Crystal & Space group & Case & Theory & Remark & Result \\
\hline
VNi2Zn (110) surface & P4/mmm & 7.2 Å film & r²SCAN & - & surface energy 2.42 J/m2 \\
In5NP2Sb2 & R3m & (11-20) surface, 6.3 Å film & HSEsol & doubtful: the cells may differ in a second way, such as a distortion that only some of them made, so their differences needn't come from the stated change & computed band gap 1.04 eV \\
CsCaHCl2 & P4/mmm & - & HISS & - & computed band gap 5.28 eV \\
LaCuS2 & P21/c & substitutional Se impurity at the S site (Se(S)) (3-fold site), 1 in 16 & PET-OMat-S (machine-learned potential) & - & substitution energy 0.23 eV \\
CuIn & P63/mmc & Cd substituting for In, 1 in 12 & HSE06 & doubtful & substitution energy -0.06 eV \\
hcp Fe & P63/mmc & substitutional Zr (Zr(Fe)), 1 in 36 & PBEsol & doubtful & substitution energy 1.51 eV \\
LuAlH4F2 & I4/mmm & - & r²SCAN & - & formation energy -1.48 eV/atom \\
LaCu3Ge2 & P63/mmc & - & r²SCAN & - & lattice constant a 4.108 Å; lattice constant c 14.17 Å; density 7.616 g/cm³; mean distance to the nearest neighbour 2.564 Å; shortest distance between two atoms 2.417 Å \\
Mo4NiCuAl10 & Pmmm & neutral Mo vacancy (V(Mo)) (site 2 of 3), 32-atom cell, from the pure elements & r²SCAN+rVV10 & - & formation energy 2.15 eV \\
Ag5Al3 & P-4m2 & - & PBEsol & - & density of states within about 0.4 eV of the Fermi level 0.264 states/eV per atom \\
NaTiS2 & - & (11-20)-oriented slab, about 10 Å thick, with K for the outermost Na & HSE06 & - & computed band gap 0.00 eV \\
Co2Pt3Ni4 & C2/m & - & r²SCAN+rVV10 & doubtful: it includes the strain energy of another functional's geometry & formation energy -0.11 eV/atom \\
RbKC2 (010) surface & Pnma & 5.7 Å film & HISS & - & computed smallest direct gap 3.856 eV \\
Mg2ZnAs2 & P3m1 & Cd substituting for Zn, 1 in 6 & r²SCAN & - & lattice constant a 4.162 Å; lattice constant c 6.749 Å; mean distance from the doped site to its 7 nearest neighbours 2.875 Å; change in volume per atom 1.485 % \\
CsLaTe2 & P63/mmc & Bi substituting for Te, 6.25% Bi & PBEsol & doubtful: the moment doesn't fit the electron count, so bands are partly filled on this k-mesh & net spin moment of the cell 0.779 μB; largest spin moment on one atom 0.325 μB \\
CoPTe & Pca21 & (010) surface, 17.4 Å film & TM & doubtful: it includes the strain energy of another functional's geometry & surface energy 0.97 J/m2 \\
Mn6BGe2 & P-62m & neutral Mn vacancy (V(Mn)) (13-fold site), 27-atom cell & HSE06 & - & density of states within about 0.4 eV of the Fermi level 0.359 states/eV per atom; spin polarisation near the Fermi level -39.61 %; net spin moment of the cell 58 μB; largest spin moment on one atom 3.742 μB \\
La2AgIn3 & P3m1 & (11-20) surface, 7.3 Å film & r²SCAN & - & mean distance to the nearest neighbour 3.038 Å; distance between the film's outermost nuclei 5.406 Å; shortest distance between two atoms 2.810 Å \\
K2SCl6 (110) surface & C2/m & 11.1 Å film & PBEsol & - & ionization potential 6.35 eV \\
CdGeN2 (110) surface & I-42d & 5.2 Å film & r²SCAN+D3(BJ) & - & surface energy 1.86 J/m2 \\
Zr4V8W4CN7 & Fmm2 & - & MACE-MPA-0 (machine-learned potential) & - & formation energy -0.74 eV/atom \\
ZrSi2 & C2/c & substitutional Au impurity at the Si site (Au(Si)) (next to 4 Si and 4 Zr), 1 in 20 & PBEsol & - & density of states within about 0.4 eV of the Fermi level 0.240 states/eV per atom \\
YScAlInN4 & P2/m & - & PET-OMat-S+D3(BJ) (machine-learned potential) & - & shear modulus (Hill average) 109.0 GPa; Young's modulus (Hill average) 273.8 GPa; highest zone-centre vibration of the computed cell 618.6 cm⁻¹; energy of mixing from YSc2InN4 and YAl2InN4 in the P2/m structure 14.02 meV/atom; Poisson's ratio (Hill average) 0.256; longitudinal speed of sound in a polycrystal 7.477 km/s \\
RuFeP4 & P2/m & - & HISS & - & computed band gap 1.49 eV \\
Hf2TiSiC4 & P3m1 & substitutional Sc impurity at the Ti site (Sc(Ti)), 1 in 4 & BLYP & doubtful: it includes the strain energy of another functional's geometry & substitution energy 0.98 eV \\
YScAu2Ga2 & P-3m1 & - & HSE06 & doubtful: it includes the strain energy of another functional's geometry & formation energy -0.86 eV/atom \\
Zr10FeSb5 & C2 & neutral Zr vacancy (15-fold site), 32-atom cell & PBEsol & - & density of states within about 0.4 eV of the Fermi level 0.897 states/eV per atom; spin polarisation near the Fermi level 0.62 %; net spin moment of the cell 2.638 μB; largest spin moment on one atom 1.717 μB \\
LaNiGa3 & I4mm & substitutional Y impurity at the La site (Y(La)), 1 in 5 & BEEF-vdW & - & substitution energy 0.33 eV \\
MoRu6 & - & (001)-oriented slab, about 12 Å thick ({210} on the underlying cubic axes), with Fe for the outermost Ru & PBEsol+DMFT & - & computed band gap 0.00 eV \\
MgScNi (001) surface & Cmcm & 3.8 Å film & r²SCAN+rVV10 & - & density of states within about 0.2 eV of the Fermi level 0.844 states/eV per atom \\
Mg2Cd3S3Te2 & Cm & neutral S vacancy (V(S)) (site 1 of 3), 30-atom cell, from the pure elements & r²SCAN+SOC & doubtful: it includes the strain energy of another functional's geometry & formation energy 4.76 eV \\
M-YTaO4 & - & substitutional Cd impurity at the Ta site (Cd(Ta)), 1 in 4 & r²SCAN & - & net spin moment of the cell 3 μB; largest spin moment on one atom 0.667 μB \\